Simulation summary

| compound | method | remark | Ea relative to separately adsorbed reactants [eV] |
|---|---|---|---|
| the reaction CHNC(CH3)NC* + O* → CNC(CH3)NC* + OH* on Ru(10-15) | RPBE//rev-vdW-DF2 | - | 1.35 |
| surface step CH2C(C)CH2* + O* → CH2C(C)CH* + OH* on the (111) face of molybdenum | optB88-vdW//rev-vdW-DF2 | the same calculation in rev-vdW-DF2 missed its lab check | 0.94 |